[PET-OMat-S (machine-learned potential)] RbIrSe₂ (space group P-3m1, No. 164): bulk elastic modulus = 54 GPa
[r2SCAN] Sn₃Si₁₁ (space group R3m, No. 160): mass density = 3.426 g/cc, ⟨dNN⟩ = 2.403 Å, length of lattice vector a = 4.017 Å, lattice constant c = 69.21 Å, Sn-site bond length averaged over the 4 nearest neighbours = 2.541 Å
[PBEsol] PbWF₆ (space group P312, No. 149): stiffness matrix element C33 = 53.08 GPa, stiffness matrix element C44 = 22.07 GPa, νH = 0.369, polycrystalline longitudinal sound velocity = 2.372 km s⁻¹, transverse sound velocity vt of the polycrystalline aggregate = 1.079 km s⁻¹, Debye temperature (elastic) = 140.3 K
[MS-B86bl] RuIrNi₂Al₄ (space group Pmm2, No. 25): atomic volume = 13 A^3/atom
[MS0] CaYPt₂ (space group P4/mmm, No. 123), under uniaxial strain of +1.5% in the [001] direction, other dimensions fixed (remark: doubtful): average Fermi velocity = 6.902 10⁵ m/s
[HSE06] Ti₃NbCu₂ (space group P4/mmm, No. 123), in the unit cell of Ti₃NbPd₂: calculated VBM–CBM gap = 0.0 eV
[PBEsol] Ba₃Sr₃As₂PBr₃ (space group Cm, No. 8), (010) biaxial strain, ε = +3.6% (remark: doubtful): total (electronic + ionic) dielectric constant = 16
[r2SCAN+D3(BJ)] Ca₂VO₃ (space group Immm, No. 71), +1.6% [010] uniaxial strain: maximum site-projected spin moment = 2.322 μB, strain energy Es = 2.587 meV atom⁻¹, uniaxial stress (+ tensile, − compressive) = 4.165 GPa
[PBEsol] ordered Mg₀.₅Zn₀.₅S₀.₅Se₀.₅ (space group P-4m2, No. 115), (001) biaxial strain, ε = +2%: frequency of the lowest Γ-point optical mode (negative values denote imaginary frequencies) = 54.34 cm⁻¹, direction-averaged optical dielectric constant = 5.537, static refractive index n(0) averaged over directions = 2.353, extraordinary minus ordinary refractive index = -0.058
[PBEsol] B19 TiPd (remark: without LO-TO splitting): highest phonon wavenumber at q = 0 (without LO–TO splitting) = 247 cm⁻¹
[DD-PBE0] BiSF (space group P6₃mc, No. 186): calculated minimum direct band gap = 2.804 eV
[r2SCAN] ZrHf₂S₂Se₄ (space group P-3m1, No. 164): calculated minimum direct band gap = 1.412 eV
[MACE-MPA-0 (machine-learned potential)] Hf2W2N3 (space group Imm2): bulk elastic modulus = 261 GPa
[LDA] TiIrGa₅ (space group P4/mmm, No. 123): electronic DOS in a window of about ±0.2 eV centered on the Fermi energy = 0.468 states/eV per atom
[r2SCAN] Na2ZrO3 (space group C2/c): Zr-site bond length averaged over the 5 nearest neighbours = 2.060 Å
[rev-vdW-DF2] SnSe2 (space group R-3m): electronic DOS in a window of about ±0.2 eV centered on the Fermi energy = 0.220 states/eV per atom, average Fermi velocity = 2.615 10⁵ m/s
[rMS-RPBEl] V₅Al (space group Cmmm, No. 65), at 10 GPa: electronic DOS in a window of about ±0.2 eV centered on the Fermi energy = 0.983 states/eV per atom
[PBEsol] Cd₃Sn₃S₄Se₂ (space group P3m1, No. 156): atomic volume = 22 A^3/atom
[PBEsol] CaSiN2 (space group I-42d): hole effective mass (harmonic mean over directions) = 1.271 mₑ, G_Hill = 77.68 GPa, Young's modulus (Voigt–Reuss–Hill average) = 197.3 GPa, stiffness matrix element C11 = 347.1 GPa, stiffness matrix element C12 = 72.52 GPa
[rev-vdW-DF2] 1T-hafnium diselenide (space group P-3m1, No. 164), +1.6% [1-100] uniaxial strain (remark: without LO-TO splitting): highest phonon wavenumber at q = 0 (without LO–TO splitting) = 220 cm⁻¹
[PBEsol] BeZn₄Se₅ (space group I-4m2, No. 119): Debye temperature (elastic) = 297.8 K
[HSE06] YPt (space group P6₃/mmc, No. 194): frequency of the lowest Γ-point optical mode (negative values denote imaginary frequencies) = 103.7 cm⁻¹
[mBEEF] ordered Zn₀.₂Hg₀.₈S₀.₈Te₀.₂ (space group I-4, No. 82): formation energy = -0.3 eV atom⁻¹
[PBEsol] Ag3Cu (space group P63/mmc): electronic DOS in a window of about ±0.2 eV centered on the Fermi energy = 0.315 states/eV per atom